r²SCAN predicts that orthorhombic cesium calcium iodide [Pnma] has a shear modulus of elasticity of 7 GPa and a tensile modulus of 17 GPa.

r²SCAN gives Ag2Se (silver selenide) [Pnma] a shear modulus of elasticity of 15 GPa and a tensile modulus of 42 GPa.

r²SCAN predicts that K3HSe2O8 (tripotassium hydrogen diselenate) [C2/c] has a shear modulus of elasticity of 14 GPa and a tensile modulus of 35 GPa.

r²SCAN predicts that LaFeSi [P4/nmm] (without spin polarization) has a shear modulus of elasticity of 36.6 GPa and a tensile modulus of 90.2 GPa.

r²SCAN gives MnFe4 [Fmmm] a shear modulus of elasticity of 47 GPa and a tensile modulus of 123 GPa.

r²SCAN gives Sr3Fe2O7 [I4/mmm] a shear modulus of elasticity of 81 GPa and a tensile modulus of 204 GPa.

r²SCAN predicts that Ag3P11 [Cm] has a shear modulus of elasticity of 36 GPa and a tensile modulus of 90 GPa.

r²SCAN gives Y2Fe2Cl [P63/mmc] a shear modulus of elasticity of 29 GPa and a tensile modulus of 77 GPa.

r2SCAN+rVV10 gives Sc4AsS3 [I4/mmm] a shear modulus of elasticity of 63 GPa and a tensile modulus of 157.2 GPa.

r2SCAN+rVV10 predicts that MgZnTe2 [Pmn21] has a shear modulus of elasticity of 18 GPa and a tensile modulus of 47 GPa.

r²SCAN gives KAuO2 [Pmmm] a shear modulus of elasticity of 25 GPa and a tensile modulus of 66 GPa.

r²SCAN predicts that PbFCl-type zirconium oxysulfide has a shear modulus of elasticity of 93 GPa and a tensile modulus of 238 GPa.

r²SCAN predicts that YSc2O4 [Cmcm] has a shear modulus of elasticity of 101.5 GPa and a tensile modulus of 257 GPa.

r²SCAN predicts that AcNbO4 [I41/a] has a shear modulus of elasticity of 36 GPa and a tensile modulus of 98 GPa.

r²SCAN gives Bi7Ta3O18 [P1] a shear modulus of elasticity of 49 GPa and a tensile modulus of 122 GPa.

r²SCAN gives CaNi4As3 [Pnma] a shear modulus of elasticity of 34 GPa and a tensile modulus of 91.7 GPa.